DFT results

- amorphous SiO₂ with 4.1×10¹⁴ OH/cm², reaction O-H* + Ru(dmbd)(CO)3 → O-Ru(CO)3(dmbd·H)* (Ru(dmbd)(CO)3 = tricarbonyl(2,3-dimethylbutadiene)ruthenium) at a full inhibitor layer of butylphosphonic acid (bound by BuPO3H2 + OH* → PC4H10O3* + H2O; 3.4 per nm²), 1.45 nm² surface unit cell, gas-phase pressure of 10 Pa: transition-state theory on HSE06-D3(BJ)//r2SCAN+rVV10 (remark: not checked against measurements; from a constrained structure, not a true saddle; one patch of a glass that a learned potential made; the slab has a lower form; with estimated vibrations) log10 of the rate constant from the adsorbed state in s⁻¹ at 250 °C -38.2
- a-Si₃N₄ slab terminated by NH₂ (4.3 nm⁻²) and NH (4.3 nm⁻²), reaction MoOF4 → MoOF3* + F* (opening one of the surface's Si-N bonds), 1.16 nm² surface unit cell, gas-phase pressure of 10 Pa: transition-state theory on optB88-vdW//r2SCAN+rVV10 (remark: r2SCAN+rVV10 missed its lab check on sticking probabilities; an electron probably moves on adsorption; its edge-sharing tetrahedra may be unusually reactive; one patch of a glass that a learned potential made; the slab has a lower form) log10 of the rate constant from the adsorbed state in s⁻¹ at 250 °C 6.0
- amorphous HfO₂ with 6.7×10¹⁴ OH/cm², reaction O-H* + HfCp2Me2 → O-Hf(C5H5)2Me* + CH4 (HfCp2Me2 = bis(cyclopentadienyl)dimethylhafnium) at a full inhibitor layer of acetylacetone (enol) (bound by Hacac + OH* → C5H7O2* + H2O; 3.3 per nm²), 1.19 nm² surface unit cell, gas-phase pressure of 10 Pa: transition-state theory on HSE06-D3(BJ)//r2SCAN+rVV10 (remark: not checked against measurements; a surface atom is drawn up, over an unknown barrier; an unconfirmed saddle; one patch of a glass that a learned potential made; with estimated vibrations) log10 of the rate constant from the adsorbed state in s⁻¹ at 250 °C -11.8
- clean W(110), reaction Mo(NtBu)2(NMe2)2 → Mo(NtBu)(NMe2)2* + NtBu* (Mo(NtBu)2(NMe2)2 = bis(tert-butylimido)bis(dimethylamido)molybdenum) at a full inhibitor layer of (dimethylamino)trimethylsilane (bound by SiMe3(NMe2) → SiC5H14N* + ½ H2; 2.0 per nm²), 1.48 nm² surface unit cell, gas-phase pressure of 10 Pa: transition-state theory on optB88-vdW//r2SCAN+rVV10 (remark: not checked against measurements; from a constrained structure, not a true saddle; its electronic state is in doubt; the inhibitors move aside, over an unknown barrier; with estimated vibrations) log10 of the rate constant from the adsorbed state in s⁻¹ at 250 °C -46.2
- amorphous Al₂O₃ with 7.2×10¹⁴ OH/cm², reaction O-H* + MoCl5 → O-MoCl4* + HCl at a full inhibitor layer of benzenethiol (bound by PhSH + OH* → C6H5S* + H2O; 2.7 per nm²), 1.11 nm² surface unit cell, gas-phase pressure of 10 Pa: transition-state theory on optB88-vdW//r2SCAN+rVV10 (remark: not checked against measurements; from a constrained structure, not a true saddle; one patch of a glass that a learned potential made; the slab has a lower form; with estimated vibrations) log10 of the rate constant from the adsorbed state in s⁻¹ at 400 °C 0.4